Within r²SCAN+rVV10, potassium silver chloride (KAg₂Cl₃) (space group Cmcm) is found to have an average QTAIM atomic volume of K of 21.4 Å³, an average QTAIM atomic volume of Ag of 22.9 Å³ and an average QTAIM atomic volume of Cl of 30.7 Å³. Ti₇Bi intermetallic (space group I4/mmm) was studied in r²SCAN, where its bulk elastic modulus equals 107 GPa. Within r²SCAN, V₁₃Mo₂ intermetallic (space group P1̄) is found to have an average QTAIM atomic volume of V of 12.9 Å³ and an average QTAIM atomic volume of Mo of 19.2 Å³. Within r²SCAN, BaPt5Ga2 (space group Immm) is found to have an average QTAIM atomic volume of Ba of 22.8 Å³, an average QTAIM atomic volume of Pt of 20.3 Å³ and an average QTAIM atomic volume of Ga of 11.4 Å³. titanium molybdenum gallium carbide (Ti₃MoGa₂C₂) (space group P3m1) was studied in r²SCAN, where its shortest Ti–C distance equals 2.09 Å, its shortest Mo–C distance equals 2.12 Å, its shortest Mo–Ga distance equals 2.78 Å and its shortest Ti–Ga distance equals 2.80 Å. lutetium bismuth oxide (LuBiO₃) (space group R3c) was studied in r²SCAN, where its principal EFG component Vzz at the Lu site equals 15.3 ×10²¹ V/m², its asymmetry parameter η of the Lu EFG tensor equals 0.00, its unsigned quadrupole coupling constant (QCC) of Lu equals 1292 MHz, its highest pure quadrupole resonance frequency of lutetium equals 277 MHz, its principal EFG component Vzz at the Bi site equals -41.9 ×10²¹ V/m² and its asymmetry parameter η of the Bi EFG tensor equals 0.00. LaYNi₄Sn₂ intermetallic (space group P6̄m2) was studied in r²SCAN, where its average QTAIM atomic volume of La equals 22.4 Å³, its average QTAIM atomic volume of Y equals 15.3 Å³, its average QTAIM atomic volume of Ni equals 16.8 Å³ and its average QTAIM atomic volume of Sn equals 23.0 Å³. CaLaNi2Sb2 (space group P63/mmc) was studied in r²SCAN, where its principal EFG component Vzz at the Ca site equals -0.62 ×10²¹ V/m², its asymmetry parameter η of the Ca EFG tensor equals 0.00, its unsigned quadrupole coupling constant (QCC) of Ca equals 0.611 MHz, its highest pure quadrupole resonance frequency of calcium equals 0.131 MHz, its principal EFG component Vzz at the La site equals -4.06 ×10²¹ V/m² and its asymmetry parameter η of the La EFG tensor equals 0.00. platinum scandium oxide (PtSc₆O₁₂) (space group R3̄) was studied in r²SCAN, where its elastic constant C11 equals 230 GPa, its elastic constant C12 equals 162 GPa, its elastic constant C13 equals 114 GPa, its elastic constant C33 equals 292 GPa, its elastic constant C44 equals 81.5 GPa and its elastic constant C14 equals -33.4 GPa. Within r²SCAN+rVV10, sodium lutetium telluride (NaLuTe₂) (space group R3̄m) is found to have an atomic volume of 30 Å^3/atom. MnP₂O₆ (space group C2/c) was studied in r²SCAN+U, where its antiferromagnetic transition temperature equals 9.7 K, its mean-field critical temperature equals 13 K, its Curie–Weiss temperature equals -5.2 K, its energy width of the spin-wave spectrum equals 1.8 meV, its largest spin-wave velocity equals 0.69 km/s and its min. magnon speed equals 0.28 km/s. Within r²SCAN, NbVMo2 (space group Fm-3m) is found to have a formation energy per atom of -0.1 eV atom⁻¹. Within r²SCAN, magnesium gallium chromium selenide (Mg₃Ga₂Cr₁₂Se₂₄) (space group I4̄m2) is found to have a 4s-projected electron count per Ga site in the occupied bands of 1.1, a band center ε_4s − E_VBM of occupied Ga states of -7.62 eV, a 4p-projected electron count per Ga site in the occupied bands of 1.7, a 3d-projected electron count per Cr site in the occupied bands of 4.7, a band center ε_3d − E_VBM of occupied Cr states of -2.17 eV and a 4p-projected electron count per Se site in the occupied bands of 4.7. Within r²SCAN+rVV10, potassium samarium holmium selenide (K₄SmHo₃Se₈) (space group R3̄m) is found to have a shortest Ho–Se distance of 2.86 Å, a shortest Sm–Se distance of 2.91 Å and a shortest K–Se distance of 3.23 Å. As measured, ZnTa2O6 (Pbcn) has a band gap of 4.36 eV. ZnTa2O6 (space group Pbcn) was studied in GW (G0W0@r²SCAN), where its calculated Eg equals 5.0 eV. Within r²SCAN, Ni2Au (space group Fd-3m) is found to have a mean Bader charge on nickel atoms of 0.12 e and a mean Bader charge on gold atoms of -0.25 e. Within r²SCAN, CoIn₄ intermetallic (space group Im3̄m) is found to have a R(450 nm) of 68 %, a R(550 nm) of 59 %, a R(633 nm) of 52 % and a R(650 nm) of 53 %. Within r²SCAN+rVV10, Rb₁₁O₅Br (space group C2/m) is found to have an atomic volume of 28 Å^3/atom. Within r²SCAN, ScNb₂Mn₃ intermetallic (space group P4/mmm) is found to have an imaginary part of the interband dielectric function at 0.5 eV of 57, an imaginary part of the interband dielectric function at 0.75 eV of 36, an imaginary part of the interband dielectric function at 1 eV of 26, an imaginary part of the interband dielectric function at 1.25 eV of 26, an imaginary part of the interband dielectric function at 1.5 eV of 23 and an imaginary part of the interband dielectric function at 2 eV of 19. LaPtAl₁₁ intermetallic (space group C2/m) was studied in r²SCAN, where its volume-specific absorption cross-section σ_abs/V of a small sphere in H₂O (400–700 nm) equals 8.5 μm²/μm³ and its volume-specific absorption cross-section σ_abs/V of a small sphere in H₂O (700–1350 nm) equals 1.9 μm²/μm³. Within r²SCAN, BaSr(CN₂)Cl₂ (space group Cm) is found to have a shortest C–N distance of 1.23 Å, a shortest Sr–N distance of 2.63 Å, a shortest Ba–N distance of 2.75 Å and a shortest Sr–Cl distance of 3.02 Å. Within r²SCAN+rVV10, ScPSe₃S (space group P1̄) is found to have an effective mass mn* for electrons 12° away from the a axis of 0.57 m₀, a me* at 10° from the (010) plane normal of 0.93 m₀ and an electron effective mass at 12° from the normal to the ab plane of 4.8 m₀. Within HSE06, RbNaCdCl4 (space group P21/m) is found to have a calculated Eg of 5.2 eV. Within r²SCAN, Pt5Ga3 (space group Cmmm) is found to have an unscreened Drude plasma energy of 4.84 eV, a lowest principal unscreened plasma frequency of 3.43 eV, an opaque-surface solar absorptance α_sol of 44 %, a daylight transmittance of a 10 nm film of 20 % and an avg. Im ε_inter for λ from 800 to 2500 nm of 25.